{"compound": "the reaction HCHO* → HCO* + H* on Ir(111) precovered with 2.5 Me-amd per nm²", "system": "1.61 nm² cell, Me-amd: N,N'-dimethylacetamidinate", "method": "harmonic transition-state theory on r2SCAN+rVV10//rev-vdW-DF2", "remark": "the same calculation in rev-vdW-DF2 missed its lab check on clean surfaces' barriers", "log10 of the forward rate constant in s⁻¹ (200 °C)": 11.9, "log10 of the forward rate constant in s⁻¹ (300 °C)": 12.0, "log10 of the forward rate constant in s⁻¹ (400 °C)": 12.1, "log10 of the backward rate constant in s⁻¹ (300 °C, per site at unit coverages)": 5.2}
{"compound": "conversion of surface-bound CH3CH(CH3)OH to surface-bound CH3CH(CH2)OH and one H adatom on Rh(111) with acac preadsorbed at an areal density of 1.9 nm⁻²", "system": "1.57 nm² cell, acac: acetylacetonate", "method": "harmonic transition-state theory on RPBE//rev-vdW-DF2", "remark": "may be too fast, as any rise to the separated fragments isn't counted; the reactant is unbound in this method, so this means little", "log10 of the forward rate constant in s⁻¹ (200 °C)": 3.9, "log10 of the forward rate constant in s⁻¹ (300 °C)": 5.4, "log10 of the forward rate constant in s⁻¹ (400 °C)": 6.5}